Calculated properties

| Formula | Case | Method | Remark | Result |
|---|---|---|---|---|
| hydroxylated (1$\bar{1}$02) surface of α-Al$_2$O$_3$ with OH coverages of 4.1 nm⁻² (terminal) and 4.1 nm⁻² (bridging) | surface Al atom (bonded to 5 O, and to O of the adsorbate; 1.7 Å below the adsorbate-free surface's top heavy atom) beside intact adsorbed MeOH, adsorbate coverage of 0.82 per nm² | r2SCAN ΔSCF on r2SCAN+rVV10 geometries | - | Al 2p3/2 binding energy shift relative to the substrate peak 0.24 eV; Al 2p3/2 BE shift from the substrate line (initial-state part only) 0.04 eV; final-state component of the Al 2p3/2 CLS (referenced to the substrate line) 0.20 eV |
| bare AlN (10$\bar{1}$0) substrate | surface Al atom (bonded to 3 N, and to O of the adsorbate; level with the adsorbate-free surface's top heavy atom; Al-N 1.78 to 1.92 Å, Al-adsorbate O 1.82 Å) beside intact adsorbed W(CO)6, adsorbate coverage of 1.08 per nm² | PBEsol ΔSCF on r2SCAN+rVV10 geometries | its lab check passed, but had no case like this; at best metastable, as a reacted form is lower; a bond of the surface opens | Al 2p3/2 binding energy shift relative to the substrate peak 0.05 eV |